Within r²SCAN, the (01-11) surface plane of thorium iron silicide (Th2Fe9Si) (P3m1, no. 156) is found to have a surface energy per unit area of 1.9 J/m².
Within r²SCAN, the (104) surface plane of Mn9FeZnAl4B10 (Amm2, no. 38) is found to have a surface energy per unit area of 1.8 J/m².
The (100) surface plane of Mn-Co-Ga compound Mn4CoGa (P4_2/mmc, no. 131) was studied in r²SCAN, where its surface energy per unit area equals 1.7 J/m².
Within r²SCAN, the (110) surface plane of tetragonal MnCuAs is found to have a surface energy per unit area of 0.7 J/m².
The (103) surface plane of thorium manganese boride (ThMn2B2) (I4/mmm, no. 139) was studied in r²SCAN, where its surface energy per unit area equals 1.7 J/m².
The (10-1) surface plane of magnesium scandium zirconium nitride (MgScZrN3) (C2/m, no. 12) was studied in r²SCAN, where its surface energy per unit area equals 1.3 J/m².
Within r²SCAN, the (110) surface plane of tantalum ruthenium boride (TaRu3B) (Pm-3m, no. 221) is found to have a surface energy per unit area of 2.9 J/m².
The (001) surface plane of GaGe2As (I-42d, no. 122) was studied in r²SCAN+rVV10, where its surface energy per unit area equals 1.0 J/m².